When aqueous [Ni(C5H5N)(H2O)5]²⁺ (octahedral, triplet, ligand bound by 1 ring N; ligand, in any protonation state: pyridine) is calculated with ωB97M-V/SMD//B3LYP-D4 with 12 explicit outer waters, the combined IAO charge of all outer-sphere H2O molecules is 0.42 e.